orthorhombic EuS2 (No. 71) | SOGGA | magnetic moment: 2.0 μ_B/atom
rhombohedral PdMnS2 (No. 166) | HSE06 | magnetic moment: 0.7 μ_B/atom
tetragonal Pt2Co (No. 139), (1 0 0) face, d_slab = 5.4 Å | vdW-DF-cx | magnetic moment: 0.9 μ_B/atom
cubic NpB12 (neptunium dodecaboride) (No. 225) | LDA | magnetic moment: 0.0 μ_B/atom
ε-HFeO2 (Pmn21), (100) surface, 8.3 Å film | PBEsol | magnetic moment: 0.9 μ_B/atom
tetragonal Ni5Co4 (No. 139), (0 0 1) face, d_slab = 5.2 Å | PBEsol | magnetic moment: 1.2 μ_B/atom
orthorhombic Co2Y2Mg3 (No. 65), (1 0 0) face, d_slab = 3.7 Å | HSE06 | magnetic moment: 0.3 μ_B/atom
orthorhombic GaAl5Mn2 (No. 58) | r2SCAN | magnetic moment: 0.2 μ_B/atom
monoclinic VMnB6 (No. 8) | revTPSS | magnetic moment: 0.1 μ_B/atom
Ni2Ir5Fe2, (001) slab, with a thickness of about 11 Å, orientation given in the ordered crystal's own axes | rev-vdW-DF2 (remark: not the ground state) | magnetic moment: 0.6 μ_B/atom
rhombohedral CaIrO3 (calcium iridate) (No. 148), (0001) face, d_slab = 19.4 Å | PBEsol | magnetic moment: 0.2 μ_B/atom
Ni3Rh2, (001) slab, ~13 Å thick ({110} of the parent cubic lattice) | PBEsol (remark: doubtful) | magnetic moment: 0.6 μ_B/atom
tetragonal CoIr3 (No. 139) | PBEsol | magnetic moment: 0.3 μ_B/atom
tetragonal NiFe2W (No. 119), (1 0 0) face, d_slab = 3.6 Å | optB86b-vdW | magnetic moment: 1.3 μ_B/atom
melilite-type Pr2Be2GeO7 | PBEsol+U+SOC (remark: not the ground state) | magnetic moment: 0.3 μ_B/atom
tetragonal GaAlFe2La4C2 (No. 139) | r2SCAN | magnetic moment: 0.3 μ_B/atom